Simulation summary

Compound & Space group & System & Method & Remark & Result \\
\hline
NbC & No. 225 & in tension along [110], other stresses relaxed & r2SCAN meta-GGA & - & effective elastic modulus of the slowest sound wave at tensile strain ε = 7.5% 149.4 GPa \\
Al & No. 225 & nitrogen–vacancy complex ($\mathrm{N_{i}}$–$\mathrm{V_{Al}}$) & PBEsol + defect scattering theory & - & dilute-limit defect resistivity per at.% 4.88 μΩ cm per at.% \\
Ta substituting for W at the (114)[1-10] symmetric tilt grain boundary in C11b WSi2 & - & substituting for W 0.6 Å from the boundary plane, one solute atom per 0.82 nm² & r2SCAN meta-GGA & not checked against measurements & E$_{seg}$ relative to a substitutional site in bulk WSi$_2$ (negative if bound) -0.38 eV \\
HfS$_2$, P-3m1 phase, with 11.1% of Hf replaced by Nb (1.7 × 10^21 cm^-3) & - & bulk layered crystal, periodic array of neutral dopants, at the undoped r2SCAN+rVV10 lattice, no spin-orbit coupling & r²SCAN on r²SCAN+rVV10 geometries & not checked against measurements; its carriers are neither clearly free nor bound & calculated mean energy of the second-lowest majority-spin Nb d gap level relative to the VBM 1.29 eV; calculated bottom of the second-lowest majority-spin Nb d level in the gap (above the valence band edge) 1.03 eV; calculated top of the second-lowest majority-spin Nb d level in the gap (above the valence band edge) 1.37 eV; filling of the second-lowest in-gap Nb d level (majority spin) 0.0 %; share on Nb of the second-lowest majority-spin Nb d level in the gap 59 % \\